compound & case & functional & remark & result \\
\hline
amorphous SiO2 with 4.1 OH per nm², carrying the product of O-H* + MoCp2H2 → O-MoH(C5H5)2* + H2 & reaction MoH(C5H5)2* + H2 → MoH2(C5H5)* + CpH, at a gas pressure of 10 Pa, in a 1.45 nm² simulation cell & transition-state theory on ωB97M-V//r2SCAN+rVV10 & not checked against measurements; from a constrained structure, not a true saddle; one patch of a glass that a learned potential made; the precursor's own reaction is doubtful; the slab has a lower form; with estimated vibrations & log10 of the net turnover frequency in s⁻¹ at 150 °C, neglecting competing reactions -22.9; log10 of the net turnover frequency in s⁻¹ at 250 °C, neglecting competing reactions -17.9; log10 of the net turnover frequency in s⁻¹ at 350 °C, neglecting competing reactions -14.5; log10 of the net turnover frequency in s⁻¹ at 450 °C, neglecting competing reactions -12.0 \\
clean (0001) facet of Co & reaction MoCl5 → MoCl4* + Cl* at a full inhibitor layer of 3-hexyne (bound by hexyne → C6H9* + ½ H2; 3.4 per nm²), less one molecule per cell,, at a gas pressure of 10 Pa, in a 1.47 nm² simulation cell & transition-state theory on optB88-vdW//r2SCAN+rVV10 & not checked against measurements; its electronic state is in doubt; no saddle was found; the product can fall back, so it assumes a further step that takes 1 s; the products lie above the transition state; with estimated vibrations & log10 of the net turnover frequency in s⁻¹ at 250 °C, neglecting competing reactions -0.1; log10 of the net turnover frequency in s⁻¹ at 400 °C, neglecting competing reactions -0.1; log10 of the net turnover frequency in s⁻¹ at 550 °C, neglecting competing reactions -0.3 \\
native oxide of molybdenum, modeled as amorphous MoO$_{3}$ with 4.1 OH per nm² & reaction O-[C6H11]* + MoCl5 → O-MoCl4* + [C6H11]Cl at a full inhibitor layer of 3-hexyne (bound by hexyne + H* → C6H11*; 2.7 per nm²), less one molecule per cell,, at a gas pressure of 10 Pa, in a 1.46 nm² simulation cell & transition-state theory on optB88-vdW//r2SCAN+rVV10 & not checked against measurements; a structure isn't fully relaxed; from a constrained structure, not a true saddle; one patch of a glass that a learned potential made; with estimated vibrations & log10 of the net turnover frequency in s⁻¹ at 250 °C, neglecting competing reactions -11.6; log10 of the net turnover frequency in s⁻¹ at 400 °C, neglecting competing reactions -9.4; log10 of the net turnover frequency in s⁻¹ at 550 °C, neglecting competing reactions -8.0 \\
non-crystalline TiO$_{2}$ with 4.1 surface OH groups per square nanometer & reaction Ru(tmm)(CO)3 → Ru(tmm)(CO)2* + CO (Ru(tmm)(CO)3 = tricarbonyl(trimethylenemethane)ruthenium) at a full inhibitor layer of acetic acid (bound by AcOH + OH* → C2H3O2* + H2O; 4.1 per nm²), less one molecule per cell,, at a gas pressure of 10 Pa, in a 1.46 nm² simulation cell & transition-state theory on HSE06-D3(BJ)//r2SCAN+rVV10 & not checked against measurements; from a constrained structure, not a true saddle; one patch of a glass that a learned potential made; with estimated vibrations & log10 of the net turnover frequency in s⁻¹ at 150 °C, neglecting competing reactions -12.3; log10 of the net turnover frequency in s⁻¹ at 250 °C, neglecting competing reactions -10.1; log10 of the net turnover frequency in s⁻¹ at 350 °C, neglecting competing reactions -8.6 \\